HfPd9Bi2 (space group P4/mmm, No. 123) / r2SCAN / EFG Vzz (Hf): 1.74 ×10²¹ V/m² / quadrupole asymmetry parameter for hafnium: 0.00 / magnitude of the Hf quadrupole coupling constant: 142 MHz / highest nuclear quadrupole resonance frequency of hafnium: 30.3 MHz / EFG Vzz (Bi): 6.18 ×10²¹ V/m² / quadrupole asymmetry parameter for bismuth: 0.00
CsPtO2 (space group Cmcm, No. 63) / r²SCAN+rVV10 / EFG Vzz (Cs): 5.48 ×10²¹ V/m² / quadrupole asymmetry parameter for cesium: 0.82 / magnitude of the Cs quadrupole coupling constant: 0.455 MHz / highest nuclear quadrupole resonance frequency of cesium: 0.090 MHz / EFG Vzz (O): 4.57 ×10²¹ V/m² / quadrupole asymmetry parameter for oxygen: 0.27
BaZn2AlSn (space group I4mm, No. 107) / r2SCAN / EFG Vzz (Ba): 3.75 ×10²¹ V/m² / quadrupole asymmetry parameter for barium: 0.00 / magnitude of the Ba quadrupole coupling constant: 21.4 MHz / highest nuclear quadrupole resonance frequency of barium: 10.7 MHz / EFG Vzz (Zn): -3.11 ×10²¹ V/m² / quadrupole asymmetry parameter for zinc: 0.32
Y2Pd6B (space group R-3m, No. 166) / r2SCAN / EFG Vzz (Y): -1.48 ×10²¹ V/m² / quadrupole asymmetry parameter for yttrium: 0.00 / EFG Vzz (Pd): -7.60 ×10²¹ V/m² / quadrupole asymmetry parameter for palladium: 0.74 / magnitude of the Pd quadrupole coupling constant: 121 MHz / highest nuclear quadrupole resonance frequency of palladium: 33.5 MHz